{"formula": "Ti5Sn3", "sg": "P63/mcm", "case": "(10-12) surface", "xc": "LDA", "surface energy [J m-2]": 1.69}
{"formula": "rhodium boride RhB", "sg": "P6₃/mmc", "case": "(11-23) facet", "xc": "r²SCAN", "surface energy [J m-2]": 2.15}